Simulation summary

a-SiO2 (4.1 OH/nm²), reaction (O)2Ta(NMe2)3* + H2O → (O)2Ta(NMe2)2(OH)* + HNMe2 (co-reactant's ligand exchange; following O-H* + Ta(NMe2)5 → O-Ta(NMe2)4* + HNMe2 and then O-H* + O-Ta(NMe2)4* → (O)2Ta(NMe2)3* + HNMe2; the grafted Ta is bonded to two O of the surface), 1.45 nm² cell | transition-state theory on HSE06-D3(BJ)//r2SCAN+rVV10 (remark: r2SCAN+rVV10 missed its lab check on barriers; a higher saddle may lie on the way; one patch of a glass that a learned potential made) | common logarithm of the rate coefficient in s⁻¹ for reaction from the adsorbed state at T = 300 °C: 7.3 | common logarithm of the rate coefficient in s⁻¹ for reaction from the adsorbed state at T = 400 °C: 8.0
amorphous In-Zn oxide (In:Zn = 2:1), Zn atom (bonded to 4 O; 2.32 Å from the defect) at interstitial H (charge -1; as H on metal; nearest metals Zn at 2.0 Å, In at 2.0 Å, Zn at 2.0 Å, Zn at 2.3 Å and Zn at 3.1 Å) | DFT-r2SCAN (remark: not checked against measurements; a learned potential made the glass; it may ionize in a larger cell; usually not the lowest form at this charge; without the cell's charged background, about 0.2 eV higher per unit of positive charge; with the core hole its sign may differ) | initial-state contribution to the Zn 1s binding energy shift from the average over Zn atoms in the defect-free film: 0.40 eV | defect-induced initial-state shift in the Zn 1s binding energy of the same atom: -0.01 eV
reaction Co(iPr-amd)2* → Co(iPr-amd)* + iPr-amd* on Si-terminated CoSi2(111) precovered with 4.0 I per nm², 1.49 nm² cell, iPr-amd: N,N'-diisopropylacetamidinate | harmonic transition-state theory on rev-vdW-DF2 (remark: this method missed its lab check on clean surfaces' barriers; a lower path may have been missed; any barrier to entering the layer is left out; may be too fast, as any rise to the separated fragments isn't counted) | log₁₀ of the reaction probability per gas-surface collision at 300 °C, without blocking by the layer: -9.6
aqueous cleavage of the Si-O bond of Si(OH)3-OB(OH)3⁻ (a cluster model of borosilicate glass) by H3PO4 with H3O⁺, 3 further explicit waters, etchant at 1 mol/L, its parts already together, associative path | LC-ωPBE-D3(BJ)/SMD//B3LYP-D4 (remark: this method missed its lab check) | ΔG of the reactant complex vs. separated reactants (25 °C): -37.8 kJ mol⁻¹ | free energy of the Si–O bond-forming transition state TS1 relative to the isolated reactants at 25 °C: 20.5 kJ mol⁻¹ | Gibbs free energy at 25 °C of adduct intermediate Int1 referenced to the infinitely separated reactants: 9.5 kJ mol⁻¹ | G(TS2) − G(separated reactants) for H transfer at 25 °C: 17.2 kJ mol⁻¹ | free energy of intermediate 2 (an adduct) with respect to the isolated reactants at 25 °C: 12.7 kJ mol⁻¹ | free energy of the third transition state (Si-O bond breaking) with respect to the isolated reactants at 25 °C: 16.1 kJ mol⁻¹
cubic cerium dioxide, O-site vacancy (VO), net spin 1 μB at charge +1 and 2 μB at charge 0 | HISS (remark: such values missed their lab check) | relaxation energy in charge state +1, from the equilibrium geometry of charge state 0: 0.99 eV | Huang–Rhys factor on the q = +1 potential energy surface, starting from the q = 0 structure: 16 | effective mode energy in charge state +1, one-dimensional +1/0 configuration coordinate: 60 meV | relaxation energy in charge state 0, from the equilibrium geometry of charge state +1: 0.97 eV | Huang–Rhys factor on the q = 0 potential energy surface, starting from the q = +1 structure: 17 | effective mode energy in charge state 0, one-dimensional +1/0 configuration coordinate: 55 meV
dimerized (100) surface of Si0.5Ge0.5 with (2×1) periodicity and one chlorine atom adsorbed on each dimer atom, surface Ge atom (bonded to 3 Si, and to C of the adsorbate; 2.0 Å below the adsorbate-free surface's top heavy atom) beside reacted GaMe3 (split into C2H6ClGa (with Cl from the slab, on Cl) and CH3 (on Ge)), coverage 0.82 per nm² | r2SCAN ΔSCF on r2SCAN+rVV10 geometries (remark: its lab check passed, but had no case like this; one random arrangement of the alloy; a 3p hole stands in for the 3d one; other products may be lower) | Ge 3d5/2 BE (vs. E_vac of the adsorbate-free surface, one-point calibration to experiment): 35.04 eV | Ge 3d5/2 binding energy shift relative to the substrate peak: 0.05 eV | initial-state part of BE(Ge 3d5/2) − BE(substrate Ge 3d5/2): -0.16 eV | ΔBE_final(Ge 3d5/2) vs. substrate peak: 0.21 eV
HF-modified Ge(100) (4.7 HF nm⁻² added to the bare p(2×2) buckled-dimer surface), recoil ejection of H from the surface, kick along the outward normal to the H atom, which has 1 H-Ge bond to the surface and lies 0.16 Å below the highest atom, 1.28 nm² cell at 0 K, one trajectory after a recoil of 3.387 eV | r2SCAN molecular dynamics | ΔE_pot at 2.25 fs: 1.15 eV | ΔE_pot at 5.37 fs: 2.47 eV | ΔE_pot at 10.31 fs: 2.99 eV | ΔE_pot at 16.32 fs: 3.16 eV
amorphous HfO2 on amorphous Al2O3, Hf atom (bonded to 5 O at 1.89 to 2.37 Å; 1.7 Å from the defect's centre; 0.5 Å into the amorphous HfO2 from the interface) at an O vacancy (charge 0; 0.5 Å into the amorphous HfO2 from the interface) in a stack | r2SCAN ΔSCF on HSE06 geometries (remark: atoms' shifts narrowly missed their lab check; one small model of the interface; the frozen core made Hf's shifts 21% too large in test molecules) | Hf 4f BE shift vs. the same atom without the defect: -1.00 eV
TiSi (titanium monosilicide) in No. 62, cleavage fracture on (101) planes, FeB-type structure, axes b < c < a | DFT-r2SCAN (remark: this method missed its lab check; r2SCAN probably overstates the clean faces' magnetism; leaves out plastic flow and lattice trapping) | Griffith fracture toughness K_Ic (min. over crack front orientations): 1.09 MPa m^0.5 | highest mode-I Griffith critical stress intensity KG among all crack-front directions: 1.12 MPa m^0.5
single Br atom inserted into amorphous Ti37Al27C36, mean over cells | r2SCAN on a learned potential's geometries (remark: the chain of hops may not join up in DFT; a learned potential made the glass) | mean hop length along the easiest endless path: 1.3 Å
NH3 adsorbed on Ru(0001) precovered with 1.9 Me-amd per nm², 1.59 nm² cell, Me-amd: N,N'-dimethylacetamidinate | RPBE//rev-vdW-DF2 (remark: the same calculation in rev-vdW-DF2 missed its lab check on clean surfaces) | surface binding energy of the adsorbate, Eb (negative if bound): -0.27 eV
silicon-I, Ni-B pair (Ni_i–B_Si), charge 0, spin 1/2, about Cs symmetry, nucleus: Si with 4 Si at 2.36 to 2.38 Å, 2.93 Å from the atom with the most spin, mean of 2 alike | r2SCAN on HSE06 geometries (remark: another electronic state than HSE06's) | atomic spin population (Voronoi partitioning): 0.002 electrons
elementary step *SiFCH3 → *SiCH3 + *F on tetragonal-phase MoSi2(110) with mixed Mo/Si termination | harmonic transition-state theory on rev-vdW-DF2 (remark: this method missed its lab check on barriers) | log10 of the forward rate constant in s⁻¹ at 200 °C: 6.9 | log10 of the forward rate constant in s⁻¹ at 300 °C: 7.8 | log10 of the forward rate constant in s⁻¹ at 400 °C: 8.5 | base-10 logarithm of the per-site reverse rate constant in s⁻¹ at 300 °C and unit coverages: 8.2
CH3CH2CH2CH2* → CH3CH2CH2CH* + H* on θ-CuAl2(101) (Al/Cu-terminated) | RPBE//rev-vdW-DF2 | Ea from the adsorbed reactant: 1.36 eV
N-terminated ε-TaN(10-11) with one Ta atom 3.3 Å below the surface replaced by Ru | rev-vdW-DF2 | height of Ru relative to the top atomic plane of the clean surface: -3.52 Å | distance of Ru from the ideal lattice position: 0.26 Å | shortest d(Ru–N): 2.04 Å | shortest d(Ru–Ta): 2.65 Å | Bader charge on Ru: 0.15 e | maximum host-atom displacement: 0.07 Å
F/AlN(0001) at θ = 0.75 F per surface Al, surface F atom (bonded to Al; 0.1 Å below the adsorbate-free surface's top heavy atom; one of 3 alike) beside intact adsorbed HBr, coverage 1.00 per nm² | r2SCAN+rVV10 (remark: the slab has an unscreened polarization field; at best metastable, as a reacted form is lower; a bond of the surface opens) | bond distance R(F–Al): 1.66 Å
an O vacancy with added H near the interface of HfO2/SiO2 on Si(001) (model 2), 0.8 Å into the amorphous SiO2 from interface 1, the upper (001) face of Si against SiO2 | DFT-HSE06 (remark: one site in one model; the passivant doesn't stay bonded at the defect; its depth differs with its charge; not checked against measurements) | Eb,H (positive if bound) w.r.t. interstitial H 2.7 Å into amorphous SiO2 at EF = EC(Si): -0.90 eV
[CeF5(OH)]²⁻(aq), octahedral, singlet | ωB97M-V/SMD//B3LYP-D4 with no outer waters | highest occupied molecular orbital (HOMO) energy: -10.503 eV | energy of the lowest unoccupied molecular orbital (which may be diffuse): -0.192 eV | continuum solvation energy: -812.2 kJ mol⁻¹ | μ about the COM: 2.57 D
amorphous La2Hf2O7, over 5 cells of 110 atoms | PBE0-D3(BJ) on r2SCAN+rVV10 geometries (remark: a learned potential made the glass) | theoretical median electronic gap at k = 0 including band tails: 5.96 eV
hydroxylated β-Ga2O3(010) with 5.8 terminal and 5.8 bridging OH/nm², reaction O-Sn(iPr)(NMe2)2* + H2O → O-Sn(iPr)(NMe2)(OH)* + HNMe2 (co-reactant's ligand exchange; following O-H* + Sn(iPr)(NMe2)3 → O-Sn(iPr)(NMe2)2* + HNMe2; the grafted Sn is bonded to one O and two OH of the surface), 1.37 nm² cell | RPBE//r2SCAN+rVV10 (remark: not checked against measurements; the reference surface relaxed to a lower form) | adsorption energy of the reactant before it reacts (negative values mean binding): -0.19 eV | energy of reaction from isolated reactants to isolated products, at the best site identified: -1.44 eV | product-complex energy relative to the separated reactants (products adsorbed, not yet desorbed): -0.49 eV
Sr+Hf co-substituted rocksalt AlN (cation-site fractions: 4.17% Sr, 4.17% Hf), stress-free, one quasi-random Al44Sr2Hf2N48 cell | DFT (LDA) (remark: the same calculation in r2SCAN+rVV10 missed its lab check) | energy relative to the wurtzite phase: 251.8 meV per formula unit
MgO (magnesium oxide) in No. 225, Rh on the Mg site (RhMg), charge 0, spin 1/2, about D4h symmetry, nucleus: Mg with 6 O at 2.09 to 2.13 Å, 2.98 Å from the atom with the most spin, mean of 8 alike | r2SCAN on HSE06 geometries | ²⁵Mg quadrupolar coupling constant CQ: 1.87 MHz | atomic spin population (Voronoi partitioning): -0.001 electrons
amorphous In-Ga-Zn-O (In:Ga:Zn = 2:1:3), O atom (bonded to 3 In and 1 Zn at 2.10 to 2.26 Å), defect-free, quenched sample 5 | LAK on r2SCAN geometries (remark: such values missed their lab check; a learned potential made the glass) | ¹⁷O quadrupole coupling constant (C_Q): 2.42 MHz
VN in P-6m2, Mg migration by the vacancy mechanism, on V's site, paired with a vacancy of V, rich limits set by the pure elements or spontaneous vacancies, ignoring other compounds | optB86b-vdW on r2SCAN geometries (remark: the same calculation in r2SCAN missed its lab check; a structure wasn't relaxed in its final electronic state; diffusion in real samples may be far faster) | diffusion activation energy at the equilibrium vacancy concentration under V-rich conditions: 6.69 eV | diffusion activation energy at the equilibrium vacancy concentration under N-rich conditions: 3.95 eV